Hf4CuSi4 (space group C2/m), (010) surface, ending in Hf4CuSi4 over Hf4CuSi4 by DFT (r2SCAN) -> work function Φ 4.23 eV
HfTiPd2Cu2In2 (space group P-4m2), (001) slab, top layer a half-occupied layer of PdCu, then HfIn by DFT (r2SCAN) -> work function Φ 4.18 eV
TiNb4 (space group Fmmm), (111) slab, top layer Nb, then Nb and Ti by DFT (r2SCAN) -> work function Φ 3.90 eV
tricobalt carbide (space group Pnma), (100) slab, top layer Co, then C by DFT (r2SCAN) -> work function Φ 4.16 eV
YNiCu4 (space group P-6m2), (10-11) slab, top layer a half-occupied layer of Cu, then Cu and Ni by DFT (r2SCAN) -> work function Φ 4.31 eV
MnSnSb (space group Fmmm), (111) slab, top layer Sb, then Mn by DFT (r2SCAN) -> work function Φ 4.50 eV
antiperovskite Mn3IrN, (111) slab, top layer N, then Mn3Ir by DFT (r2SCAN) -> work function Φ 5.34 eV
La2Pd4InSn3 (space group P-4m2), (001) surface, ending in Pd over InSn by DFT (r2SCAN) -> work function Φ 4.32 eV
MgNi2O4 (space group I41/a), (101) surface, ending in 2 O over Mg by DFT (r2SCAN) -> work function Φ 6.42 eV
TiMoC2 (space group R-3m), (10-11) slab, top layer C, then Mo by DFT (r2SCAN) -> work function Φ 5.50 eV
ScRh2Al (space group Fm-3m), (111) slab, top layer Sc, then Rh by DFT (r2SCAN) -> work function Φ 2.71 eV
Y3Cu2 (space group Cmmm), (001) slab, top layer 2 Y, then YCu2 by DFT (r2SCAN) -> work function Φ 2.94 eV
CaAu2Si2 (space group I4/mmm), (101) surface, ending in half a plane of Ca over Au by DFT (r2SCAN) -> work function Φ 3.32 eV
ZrAg2 (space group I4/mmm), (101) surface, ending in Ag over Ag by DFT (r2SCAN) -> work function Φ 4.01 eV
Sr3Au2 (space group R-3), (10-11) slab, top layer Au, then Sr by DFT (r2SCAN) -> work function Φ 2.71 eV
FeNiAl2 (space group P4/mmm), (100) slab, top layer NiAl, then FeAl by DFT (r2SCAN) -> work function Φ 4.77 eV